DFT results

| Compound | Symmetry | Functional | Im ε_inter at ħω = 0.5 eV | Im ε_inter at ħω = 0.75 eV | Im ε_inter at ħω = 1 eV | Im ε_inter at ħω = 1.25 eV | Im ε_inter at ħω = 1.5 eV | Im ε_inter at ħω = 2 eV |
|---|---|---|---|---|---|---|---|---|
| W3Ga | Pm-3n | DFT (r2SCAN) | 40 | 49 | 27 | 21 | 29 | 30 |